1. MnAu5Cu intermetallic [P4/mmm]: PBEsol+DMFT highest long-lived on-site d-electron moment in the paramagnetic (PM) phase 4.013 Bohr magnetons, largest instantaneous d-shell magnetic moment 4.080 Bohr magnetons
2. Nb4CoRh3 intermetallic [Fmm2]: PBEsol+DMFT highest long-lived on-site d-electron moment in the paramagnetic (PM) phase 0.319 Bohr magnetons, largest instantaneous d-shell magnetic moment 1.745 Bohr magnetons, quasiparticle mass renormalization 1.229
3. Ru2FeAl intermetallic [P4/mmm]: PBEsol+DMFT highest long-lived on-site d-electron moment in the paramagnetic (PM) phase 2.419 Bohr magnetons, largest instantaneous d-shell magnetic moment 2.697 Bohr magnetons
4. Al1 C1 N1 O1 Ti4 [Imm2]: PBEsol+DMFT highest long-lived on-site d-electron moment in the paramagnetic (PM) phase 0.073 Bohr magnetons, largest instantaneous d-shell magnetic moment 1.545 Bohr magnetons, quasiparticle mass renormalization 1.177
5. tetragonal gadolinium molybdate, S_O (site 3 of 4), on 1 of 24 sublattice sites: PBEsol+DMFT highest long-lived on-site d-electron moment in the paramagnetic (PM) phase 0.047 Bohr magnetons, largest instantaneous d-shell magnetic moment 1.620 Bohr magnetons
6. silver niobium selenide (AgNbSe3) [Cmcm], (100) slab, d_slab = 3.5 Å: PBEsol+DMFT highest long-lived on-site d-electron moment in the paramagnetic (PM) phase 0.054 Bohr magnetons, largest instantaneous d-shell magnetic moment 1.669 Bohr magnetons
7. hexagonal diplatinum silicide, Cr_Si (site 1 of 2), 11.1% Cr doping: PBEsol+DMFT highest long-lived on-site d-electron moment in the paramagnetic (PM) phase 3.047 Bohr magnetons, largest instantaneous d-shell magnetic moment 3.388 Bohr magnetons
8. AlB2-type hafnium diboride, Fe_Hf, on 1 of 8 sublattice sites: PBEsol+DMFT highest long-lived on-site d-electron moment in the paramagnetic (PM) phase 2.037 Bohr magnetons, largest instantaneous d-shell magnetic moment 2.507 Bohr magnetons
9. Mg2SiO4 [P-3m1], Mo substituting for Si, 1 in 6: PBEsol+DMFT highest long-lived on-site d-electron moment in the paramagnetic (PM) phase 1.818 Bohr magnetons, largest instantaneous d-shell magnetic moment 2.170 Bohr magnetons
10. nickel silicide (Ni17Si) [P-6m2], well-separated dopants: PBEsol+DMFT highest long-lived on-site d-electron moment in the paramagnetic (PM) phase 0.322 Bohr magnetons, largest instantaneous d-shell magnetic moment 1.043 Bohr magnetons
11. copper manganese gallium sulfide (CuMnGaS3) [P1], neutral Cu_Ga, periodic cell with 36 atoms: PBEsol+DMFT highest long-lived on-site d-electron moment in the paramagnetic (PM) phase 4.676 Bohr magnetons, largest instantaneous d-shell magnetic moment 4.713 Bohr magnetons
12. FeIr3 intermetallic [Pm-3m], Mo_Fe, 25% Mo doping: PBEsol+DMFT highest long-lived on-site d-electron moment in the paramagnetic (PM) phase 1.398 Bohr magnetons, largest instantaneous d-shell magnetic moment 2.228 Bohr magnetons
13. RuIr4 [I4/m], (110) surface, 4.3 Å film: PBEsol+DMFT highest long-lived on-site d-electron moment in the paramagnetic (PM) phase 0.301 Bohr magnetons, largest instantaneous d-shell magnetic moment 1.605 Bohr magnetons, quasiparticle mass renormalization 1.068
14. Mn3Co4Ga intermetallic [I4/mmm], (100) slab, d_slab = 4.0 Å: PBEsol+DMFT highest long-lived on-site d-electron moment in the paramagnetic (PM) phase 4.003 Bohr magnetons, largest instantaneous d-shell magnetic moment 4.075 Bohr magnetons
15. titanium niobium carbide (Ti2Nb2C3) [C2/m], (001) slab, d_slab = 5.3 Å: PBEsol+DMFT highest long-lived on-site d-electron moment in the paramagnetic (PM) phase 0.150 Bohr magnetons, largest instantaneous d-shell magnetic moment 1.694 Bohr magnetons, quasiparticle mass renormalization 1.108
16. titanium telluride (Ti5Te4) [I4/m], Mn_Ti (12-fold site), 20% Mn doping: PBEsol+DMFT highest long-lived on-site d-electron moment in the paramagnetic (PM) phase 2.311 Bohr magnetons, largest instantaneous d-shell magnetic moment 2.800 Bohr magnetons